ScNbFeSi2 (C2/m) by HSE06 (remark: doubtful: it includes the strain energy of another functional's geometry) → E_f -0.45 eV per atom